Computed values

We ran optB88-vdW//r2SCAN+rVV10 on the reaction Ru(EtCp)(NC4H4) → Ru(EtCp)* + NC4H4* (Ru(EtCp)(NC4H4) = (ethylcyclopentadienyl)(pyrrolyl)ruthenium) on uncovered cubic TaN(100) in a distorted form (A = 1.54 nm² per cell) (remark: r2SCAN+rVV10 missed its lab check on barriers; a higher saddle may lie on the way; a structure isn't fully relaxed; its electronic state is in doubt; the ideal slab's distortion is peculiar to this cell) and found that its transition-state energy (relative to the separated reactants) is -2.77 eV.

When the reaction [C4H9S]* + SiH3(NSi2H6) → NSi2H6* + [C4H9S]SiH3 at a full inhibitor layer of butanethiol (bound by BuSH → C4H9S* + ½ H2; 6.1 per nm²), less one molecule per cell, on bare W(110) (1.48 nm² cell) is calculated with r2SCAN+rVV10 (remark: not checked against measurements; the reference layer relaxed to a lower form; the top may be a constrained point on the way into the layer), the transition-state energy (relative to the separated reactants) is 0.92 eV.

We ran transition-state theory on r2SCAN+rVV10 on the reaction HfCp2Me2 → C12H15Hf* + H* (by C-H scission; HfCp2Me2 = bis(cyclopentadienyl)dimethylhafnium) at a full inhibitor layer of trimethoxy(propyl)silane (bound by Si(nPr)(OMe)3 → SiC6H15O3* + ½ H2; 1.9 per nm²) on bare Ru(0001) (1.57 nm² cell, gas at 10 Pa) (remark: not checked against measurements; an unconfirmed saddle; assumes that the H is carried off; the inhibitors move aside, over an unknown barrier; with estimated vibrations) and found that its log10 of the net rate per site in s⁻¹, ignoring competing reactions (150 °C) is -5.9, its log10 of the net rate per site in s⁻¹, ignoring competing reactions (250 °C) is -5.4 and its log10 of the net rate per site in s⁻¹, ignoring competing reactions (350 °C) is -5.1.

We ran transition-state theory on r2SCAN+rVV10 on the reaction Ru(chd)(CO)2* + H2 → Ru(chd)(CO)(H2)* + CO on amorphous MoO3 with 4.1 OH per nm² (a model of molybdenum's native oxide), carrying the product of Ru(chd)(CO)3 → Ru(chd)(CO)2* + CO (1.46 nm² cell, gas at 10 Pa) (remark: not checked against measurements; an approximate top, which may be no true saddle; one patch of a glass that a learned potential made; the precursor's own reaction is doubtful; with estimated vibrations) and found that its log10 of the prefactor of the reaction from the adsorbed state in s⁻¹ (250 °C) is 11.3 and its log10 of the rate constant of the reaction from the adsorbed state in s⁻¹ (250 °C) is -2.2.

We ran r2SCAN+rVV10 on the reaction C8H11O2Si* + H2O → C8H12O3Si + H* at a full inhibitor layer of trimethoxy(phenyl)silane (bound by SiPh(OMe)3 + H* → SiC8H11O2* + CH4O; 2.1 per nm²) on a-SiO2 with an OH site density of 4.1 sites/nm² (A = 1.45 nm² per cell) (remark: one patch of a glass that a learned potential made; the slab has a lower form) and found that its Bader charge of the reacting Si atom at the transition state is 3.22 e and its Bader charge of the reacting H atom at the transition state is 0.66 e.

We ran transition-state theory on optB88-vdW//r2SCAN+rVV10 on tricarbonyl(trimethylenemethane)ruthenium adsorbed on a full inhibitor layer of 3-hexyne (bound by hexyne + H* → C6H11*; 2.8 per nm²) on model of the native oxide film on cobalt, wurtzite CoO(0001) with bridging OH at a surface density of 5.7 nm⁻² (A = 1.40 nm² per cell) (remark: not checked against measurements; this method nearly closes the oxide's gap; with estimated vibrations) and found that its log10 of the rate constant of molecular desorption in s⁻¹ (150 °C) is 12.8.

We ran r2SCAN+rVV10 on the reaction [CHO2]* + Mo(CO)6 → [CHO2]Mo(CO)5* + CO at a full inhibitor layer of HCOOH (bound by HCOOH → CHO2* + ½ H2; 5.6 per nm²), less one molecule per cell, on clean (100) surface of TiN (A = 1.78 nm² per cell) (remark: not checked against measurements; from a constrained structure, not a true saddle) and found that its transition-state energy (relative to the separated reactants) is 0.67 eV.

We ran ωB97M-V//r2SCAN+rVV10 on the reaction [C8H17O3P]H* + HfCp(NMe2)3 → [C8H17O3P]Hf(C5H5)(NMe2)2* + HNMe2 (HfCp(NMe2)3 = (cyclopentadienyl)tris(dimethylamido)hafnium) at a full inhibitor layer of octylphosphonic acid (bound by OctPO3H2 + NH2* → PC8H18O3* + NH3; 4.3 per nm²) on NH2/NH-terminated amorphous Si3N4 (4.3 NH2/nm², 4.3 NH/nm²) (A = 1.16 nm² per cell) (remark: not checked against measurements; from a constrained structure, not a true saddle; its edge-sharing tetrahedra may be unusually reactive; one patch of a glass that a learned potential made; the slab has a lower form) and found that its transition-state energy (relative to the separated reactants) is 4.49 eV and its activation barrier (from the adsorbed state) is 5.20 eV.

When the reaction Si-H* + Hf(MeCp)2Me(OMe) → Si-Me* + HfH(MeCp)2(OMe) (Hf(MeCp)2Me(OMe) = methoxo(methyl)bis(methylcyclopentadienyl)hafnium) on SiC (4H polytype, (0001) surface, one H bound to each top Si) (A = 0.98 nm² per cell) is calculated with rev-vdW-DF2//r2SCAN+rVV10 (remark: not checked against measurements; on the hexagonally stacked one of this polytype's two terraces), the reaction energy (from the separated reactants to the adsorbed products) is -0.95 eV, the reaction energy (from the separated reactants to the separated products) is -0.27 eV and the desorption energy of the gaseous product is 0.67 eV.

We ran optB88-vdW//r2SCAN+rVV10 on the reaction acetone → acetone* (bound by its C and its O) on a-HfO2 with an OH site density of 6.7 sites/nm² (A = 1.19 nm² per cell) (remark: r2SCAN+rVV10 missed its lab check on barriers; one patch of a glass that a learned potential made) and found that its activation barrier (from the adsorbed state) is 0.54 eV and its transition-state energy (relative to the separated reactants) is -0.54 eV.

We ran rev-vdW-DF2//r2SCAN+rVV10 on the reaction PH2(tBu) → PH(tBu)* + H* (PH2(tBu) = (tert-butyl)phosphine) on Ge(100)-(2×1):H with one H per dimer atom (A = 1.28 nm² per cell) (remark: r2SCAN+rVV10 missed its lab check on barriers) and found that its activation barrier (from the adsorbed state) is 0.93 eV and its transition-state energy (relative to the separated reactants) is 0.62 eV.

We ran rev-vdW-DF2//r2SCAN+rVV10 on the reaction [C4H9S]* + MoCl5 → Cl* + [C4H9S]MoCl4 at a full inhibitor layer of butanethiol (bound by BuSH → C4H9S* + ½ H2; 5.9 per nm²) on Cu(100) (clean surface) (A = 1.01 nm² per cell) (remark: not checked against measurements; other bonds change too) and found that its reaction energy (from the separated reactants to the separated products) is 0.08 eV.